Computed values

Calculations on a (311)-oriented CaF2-type NiSi2 surface (spin-restricted) with DFT (r2SCAN) yield a work function of 5.0 eV. In the lab, NiSi2 (Fm-3m) shows a work function of 5.03 eV.
Calculations on a (103)-oriented tetragonal Al2 La1 Zn2 surface (I4/mmm) with DFT (r2SCAN) yield a work function of 4.0 eV.
Calculations on a (0001)-oriented rhombohedral La2 N1 surface (R-3m) with DFT (r2SCAN) yield a work function of 3.5 eV.
Calculations on the (001) surface of LaSc2Si4 (Immm) with DFT (r2SCAN) yield a work function of 2.9 eV.
Calculations on the (01-15) surface of Li4Mg (R-3m) with r2SCAN+rVV10 yield a work function of 3.5 eV.
Calculations on a (100)-oriented cubic Al1 Pd1 surface (P213) with DFT (r2SCAN) yield a work function of 4.4 eV.
Calculations on a (10-11)-oriented 9R-BaRuO3 surface with DFT (r2SCAN) yield a work function of 2.8 eV.
Calculations on a (10-11)-oriented rhombohedral In1 Sn1 Te2 surface (R-3m) with r2SCAN+rVV10 yield a work function of 4.3 eV.